Computed values

1. tetragonal FeNi2Pt [#131]: r2SCAN+rVV10 mass density 12.63 g/cm³, energy above the convex hull of competing phases 6 meV/atom, atomization energy per atom 5.45 eV/atom, DOS at E_F 0.56 per eV per atom
2. PbFCl-type SrClF: r2SCAN meta-GGA mass density 3.97 g/cm³, energy above the convex hull of competing phases -57 meV/atom, atomization energy per atom 4.93 eV/atom
3. tetragonal UPTe [#139]: r2SCAN+rVV10 mass density 9.14 g/cm³, energy above the convex hull of competing phases -8 meV/atom, atomization energy per atom 5.02 eV/atom, DOS at E_F 0.29 per eV per atom
4. hexagonal Hf2HgSe [#187]: r2SCAN meta-GGA mass density 12.75 g/cm³, atomization energy per atom 4.52 eV/atom, DOS at E_F 0.94 per eV per atom
5. monoclinic Th(SeO3)(SeO4) [#14], non-spin-polarized: r2SCAN meta-GGA mass density 5.44 g/cm³, atomization energy per atom 4.88 eV/atom
6. tetragonal Hf3Ir5B2 [#127]: DFT (PBE) mass density 17.23 g/cm³, energy above the convex hull of competing phases 89 meV/atom, atomization energy per atom 7.65 eV/atom, DOS at E_F 0.30 per eV per atom
7. monoclinic AgPdCrF6 [#10]: r2SCAN+U mass density 4.91 g/cm³, energy above the convex hull of competing phases 72 meV/atom
8. tetragonal Mo2IrB2 [#127]: DFT (PBE) mass density 11.87 g/cm³, energy above the convex hull of competing phases 53 meV/atom, atomization energy per atom 6.89 eV/atom, DOS at E_F 0.43 per eV per atom
9. monoclinic KW(PO4)2 [#12]: r2SCAN meta-GGA mass density 3.94 g/cm³, energy above the convex hull of competing phases 33 meV/atom, atomization energy per atom 5.53 eV/atom
10. tetragonal CsAuI3 [#139]: r2SCAN meta-GGA mass density 5.51 g/cm³, energy above the convex hull of competing phases -48 meV/atom, atomization energy per atom 2.42 eV/atom
11. orthorhombic SnCl2 [#26]: r2SCAN+rVV10 mass density 3.70 g/cm³, atomization energy per atom 3.15 eV/atom [lab value: SnCl2 (Pnma): density = 3.9 g/cm³ (298 K), cohesive energy = 3.13 eV per atom (heats of formation)]
12. pyrite-type MnSe2 [#205]: r2SCAN meta-GGA mass density 5.38 g/cm³, energy above the convex hull of competing phases 46 meV/atom, atomization energy per atom 3.39 eV/atom